Computed values

IrP2 (iridium phosphide) (P21/c, no. 14) | r2SCAN + spin-orbit coupling (remark: The undoped crystal's own electrons and holes change the coefficient by 10 μV/K or more up to 10¹⁹ per cm³ at 900 K, and the second set's often at heavier doping and lower temperature too. Those values hang on the gap, and on giving electrons and holes the same relaxation time. r2SCAN usually makes a gap too narrow. HSE06 gives these bands a gap of 1.17 eV) | Seebeck coefficient S (undoped, DOS scattering, 600 K): 140 uV/K | Seebeck coefficient S (undoped, DOS scattering, 900 K): 28 uV/K
tetragonal AuCsCl3 perovskite | HSE06 + spin-orbit coupling | Seebeck coefficient S (undoped, DOS scattering, 600 K): 57 uV/K | Seebeck coefficient S (undoped, DOS scattering, 900 K): -37 uV/K